cubic SrSi2(001) surface, t_film = 8.1 Å by r2SCAN+D4 -> surface energy 1.02 J/m²
SiC2(11-20) surface (space group P-3m1), t_film = 7.3 Å by Tersoff (force field) -> surface energy 1.42 J/m²
cuprite (Cu2O), (111) slab, t_film = 5.0 Å by LDA+U (remark: doubtful: it includes the strain energy of another functional's geometry) -> surface energy 1.07 J/m²
NiFe(10-10) surface (space group R-3m), t_film = 5.0 Å by GGA-PBEsol -> surface energy 2.63 J/m²
ZrTiGeSi3(100) surface (space group C2), t_film = 8.7 Å by PET-OMat-S (machine-learned potential) -> surface energy 1.42 J/m²
PtCuAl4 (space group I422), (100) surface, 12.2 Å film by PET-OMAD-S (machine-learned potential) -> surface energy 1.48 J/m²
Li3Cd(110) surface (space group Fm-3m), t_film = 9.3 Å by PET-OMat-S (machine-learned potential) -> surface energy 0.54 J/m²
Pt3Hg(111) surface (space group Pm-3m), t_film = 4.6 Å by optB88-vdW (remark: doubtful: it includes the strain energy of another functional's geometry) -> surface energy 1.25 J/m²